{"formula": "C2Si", "sg": "P-3m1, no. 164", "case": "(0001) in-plane biaxial strain of -1%", "xc": "PBEsol", "a-axis lattice constant [Å]": 2.885, "c-axis lattice parameter [Å]": 7.442, "density [g cm⁻³]": 3.226, "nearest-neighbor distance averaged over all atoms [Å]": 1.626, "minimum distance from Si to its nearest neighbors [Å]": 1.820, "longest Si bond length in the first coordination shell [Å]": 1.820}